First-principles data

At the PET-MAD-S 1.6 (machine-learned potential) level, MgCdAgInS4 in Cm, No. 8 shows a V/N of 24.3 Å³/atom.